First-principles data

lithium yttrium sulfide LiYS2 [I41/amd], (110) slab, 9.5 Å thick layer | EV93 | ionization potential 4.54 eV
vanadium molybdenum silicide V5MoSi2 [P-4m2], vanadium-site Zr (site 1 of 2), site fraction 1/20 | r2SCAN meta-GGA | substitution energy 1.52 eV
barium zirconium titanium oxide Ba3ZrTi2O9 [Amm2], neutral Ba monovacancy (site 2 of 2), 30-atom supercell, elemental reference states | r2SCAN+rVV10 | defect formation energy 10.48 eV
lanthanum lutetium oxide [R-3] | r2SCAN meta-GGA | volume 15.5 Å³ per atom
Ta-Sn compound TaSn [P213], (001) slab, 5.4 Å thick layer | rMS-RPBEl | work function 3.86 eV
palladium niobium selenide PdNb2Se6 [C2/m] | r2SCAN+rVV10 | density of states within about 0.4 eV of the Fermi level 0.183 states/eV per atom
Fe-Zn compound FeZn2 [I41/amd], (001) slab, 16.3 Å thick layer | r2SCAN meta-GGA | net moment 0.87 μB per atom
W-Ga compound W3Ga [Pm-3n], Ga-site Zn, site fraction 1/8 | GGA-PBEsol | substitution energy 0.52 eV
Ca2NiCu [R3m], (11-20) surface, 8.1 Å film | WC | surface energy 1.11 J/m²
hafnium zirconium titanium nitride HfZr2Ti2N5 [Immm] | AM05 | density of states within about 0.4 eV of the Fermi level 0.398 states/eV per atom
strontium lead telluride SrPb2Te3 [C2/m], Pb-site Bi, site fraction 1/10 | optB88-vdW | calculated widest gap near the Fermi level 1.021 eV | calculated gap between filled and empty levels 0.000 eV
FrYPo2 [P63/mmc], neutral Po vacancy, 32-atom cell, from the pure elements | r2SCAN meta-GGA | defect formation energy 3.99 eV
Ca-Au-Ag-Zn compound CaAu2AgZn2 [P-3m1], (10-10) slab, 7.7 Å thick layer | r2SCAN meta-GGA | mean distance to the nearest neighbour 2.652 Å | distance between the film's outermost nuclei 6.255 Å | shortest distance between two atoms 2.539 Å
Sc-Hf-Al compound ScHf3Al8 [Cm], Al-site Tl (site 2 of 4), site fraction 1/24 | SevenNet-0 (machine-learned potential) | substitution energy 1.84 eV
Na3FeF6 [P21/c], neutral H interstitial, 40-atom cell | GGA-PBEsol | net spin moment of the cell 19 μB | largest spin moment on one atom 3.967 μB
Zn-In-Sn compound ZnInSn [F-43m], Zn-site Ga, site fraction 1/8 | r2SCAN meta-GGA | substitution energy 0.15 eV